1. Nb₆Pt₃CuNi₂ (C2/m), at 5 GPa: r²SCAN N(E) within ~0.4 eV of E_F 0.633 states/eV per atom
2. BaZnGa₂Al (I4̄m2): PET-MAD-S 1.6 (machine-learned potential) (remark: without LO-TO splitting) highest Γ-point phonon frequency 256 cm^-1
3. Al₄N₃P (P4̄3m): r2SCAN+D3(BJ)-ATM V/N 13 Å³ per atom
4. Sc2SbAsO6 (R3m), +0.8% biaxial strain in the (10-10) plane: PET-OMat-S+D3(BJ) (machine-learned potential) (remark: without LO-TO splitting) highest Γ-point phonon frequency 736 cm^-1